Computed values

We ran TASK on an interface-adjacent O vacancy for o-HfO2(100) on a-SiO2 (orthorhombic HfO2, 5.8 Å from interface 1, Hf CN = 3) (remark: one site in one model; shallow levels aren't counted) and found that its preferred charge state with EF at the top of the valence band of orthorhombic HfO2 is 2 e and its thermodynamically stable charge state at EF = E_CBM of orthorhombic HfO2 is -2 e.